First-principles data

crystal; space group; method; result
delafossite PrCuO2; -; r2SCAN meta-GGA; "electron density of states mass 1.5 m_e; effective density of conduction states at 300 K 4.7e+19 per cm³; distance to the next conduction band 1.49 eV; hole mass 2.1 m_e; hole density of states mass 4.7 m_e; effective density of valence states at 300 K 2.5e+20 per cm³"
Y6IrO12; R-3; r2SCAN meta-GGA; "electron density of states mass 14 m_e; effective density of conduction states at 300 K 1.3e+21 per cm³; distance to the next conduction band of its spin 0.01 eV; hole mass 5.1 m_e; hole density of states mass 4.7 m_e; effective density of valence states at 300 K 2.6e+20 per cm³"
Na3SiH7; C2/m; r2SCAN meta-GGA; "electron density of states mass 0.49 m_e; effective density of conduction states at 300 K 8.7e+18 per cm³; distance to the next conduction band 1.98 eV; hole mass 1.6 m_e; hole density of states mass 1.6 m_e; effective density of valence states at 300 K 5e+19 per cm³"
YCuMg14O16; P4/mmm; r2SCAN meta-GGA; "electron density of states mass 0.36 m_e; effective density of conduction states at 300 K 5.5e+18 per cm³; distance to the next conduction band 0.99 eV; hole mass 3.8 m_e; hole density of states mass 8.2 m_e; effective density of valence states at 300 K 5.9e+20 per cm³"